Computed values

the gas-phase reaction MoH2Cp2 + Si(O)(OSiH3)2 → MoH(OSiH(OSiH3)2)Cp2, second reactant: a molecular model of a silanone, which is an Si=O; surface modeled: silica
functional: transition-state theory with Eckart tunneling on PBE0-D3(BJ)//ωB97X-D3(BJ)
remark: not checked against measurements; overstated, as the saddle lies below the reactants
log₁₀[k∞(100 °C)/(cm³ molec⁻¹ s⁻¹)]: -11.5
log₁₀[k∞(200 °C)/(cm³ molec⁻¹ s⁻¹)]: -12.5
log₁₀[k∞(300 °C)/(cm³ molec⁻¹ s⁻¹)]: -13.1
log₁₀[k∞(400 °C)/(cm³ molec⁻¹ s⁻¹)]: -13.5

gas-phase conversion of SiCl(CH3)3 to SiCl(CH3)2(NHNH2) via protonolysis by N2H4 with release of CH4
functional: transition-state theory with Eckart tunneling on PW6B95-D3(BJ)//ωB97X-D3(BJ)
remark: the same calculation in ωB97M-V missed its lab check on rates
log₁₀[k∞(100 °C)/(cm³ molec⁻¹ s⁻¹)]: -44.4
log₁₀[k∞(200 °C)/(cm³ molec⁻¹ s⁻¹)]: -38.2
log₁₀[k∞(300 °C)/(cm³ molec⁻¹ s⁻¹)]: -34.1
log₁₀[k∞(400 °C)/(cm³ molec⁻¹ s⁻¹)]: -31.2

gas-phase conversion of Ga(C2H5)3 to Ga(C2H5)2Cl via protonolysis by HCl with release of C2H6
functional: transition-state theory with Eckart tunneling on ωB97M-V//ωB97X-D3(BJ)
remark: this method missed its lab check on rates
log₁₀[k∞(100 °C)/(cm³ molec⁻¹ s⁻¹)]: -15.1
log₁₀[k∞(200 °C)/(cm³ molec⁻¹ s⁻¹)]: -14.7
log₁₀[k∞(300 °C)/(cm³ molec⁻¹ s⁻¹)]: -14.4
log₁₀[k∞(400 °C)/(cm³ molec⁻¹ s⁻¹)]: -14.2

the gas-phase reaction Mo(MeCp)(CO)2(NO) + Si(OH)4 → Mo(OSi(OH)3)(CO)2(NO) + MeCpH, second reactant: a molecular model of a silanol, in a model with no Si-H; surface modeled: silica; MeCpH: 1-methylcyclopentadiene
functional: transition-state theory with Eckart tunneling on ωB97M-V//ωB97X-D3(BJ)
remark: not checked against measurements; another of the model's groups binds in the highest saddle, which may lie too low; part of the path wasn't followed, so the barrier may be higher
log₁₀[k∞(100 °C)/(cm³ molec⁻¹ s⁻¹)]: -32.1
log₁₀[k∞(200 °C)/(cm³ molec⁻¹ s⁻¹)]: -28.8
log₁₀[k∞(300 °C)/(cm³ molec⁻¹ s⁻¹)]: -26.6
log₁₀[k∞(400 °C)/(cm³ molec⁻¹ s⁻¹)]: -25.0